Calculated properties

Q: What does HSE06 give for V_O with NH added, near the amorphous La2O3/amorphous SiO2 interface (1.8 Å deep in a-La2O3, measured from interface 1) (remark: one site in one model; a metastable level; this method missed its lab check)?
A: The transition level above valence band of amorphous La2O3 (+1/0) is 1.19 eV.

Q: What does r²SCAN give for an ordered alloy with O on 1 of 8 N sites in TiN (space group Fm-3m) (neutral Ti8N7O cell of symmetry Fm-3m, in tension along [100], other stresses relaxed)?
A: The transverse strain (along [010], at 12.5% tensile strain) is -2.0 %, the transverse strain (along [010], at 15% tensile strain) is -2.4 % and the transverse strain (along [010], at 17.5% tensile strain) is -2.8 %.

Q: What does r2SCAN+rVV10 give for a surface Al atom (bonded to 9 Al, and to Ga of the adsorbate; 0.1 Å above the adsorbate-free surface's top heavy atom; one of 3 alike) beside reacted GaEt3 (split into C4H10Ga (on Al) and C2H5 (on Al)) on bare Al(111) (coverage 0.91 per nm²) (remark: other products may be lower)?
A: The shortest bond length Al-Al is 2.78 Å, the longest bond length Al-Al is 2.92 Å and the bond length Al-Ga (to the adsorbate) is 2.70 Å.

Task: estimate the r²SCAN result for a Ge_{i} center in rhombohedral AlLaO3 (in the most stable geometry along its diffusion pathway) (remark: rough, as the host's stress is far from linear; a rival form or path lies close; not checked against measurements).
Answer: relaxation volume (charge +4, Fermi level at the valence band top) 21.7 Å³ and relaxation volume (charge +4, Fermi level at the conduction band bottom) 17.9 Å³